With DFT-r2SCAN, we obtain for KCO2H (Cmcm, no. 63) a cell length a of 5.894 Å, a cell length b of 6.749 Å, a c of 6.883 Å, a ρ_calc of 2.041 g/cc, an average nearest-neighbor distance ⟨d_NN⟩ of 1.509 Å and a shortest interatomic distance d_min of 1.108 Å.

Calculations on the (101) surface of Hf2NiZnN (P4/nmm) (13.0 Å film) with vdW-DF3-opt1 (remark: doubtful: it includes the strain energy of another functional's geometry) yield a surface energy per unit area of 2.0 J/m².

Calculations on neutral antisite tin on the antimony sublattice (SnSb) in Au5Sn2Sb2 (C2/m, no. 12) (27-atom supercell) with HISS yield a N(E) within ~0.4 eV of E_F of 0.308 states/eV per atom.

Calculations on lutetium on the barium site (LuBa) in Ba2LaRuO6 (P-1, no. 2) (dopant: Lu, 25%) with DFT-HSE06 (remark: not the ground state; doubtful: differences from other cells or methods may come from unequal k-meshes, smearings or other settings) yield a maximum spin magnetic moment on a single atom of 1.825 μB.